formula & theory & energy relative to the initial configuration [eV] \\
\hline
Si: the Si(001) surface with 1 Cl, 1 F and 2 H added, structure 5239c7 & DFT-r2SCAN & 0.05 \\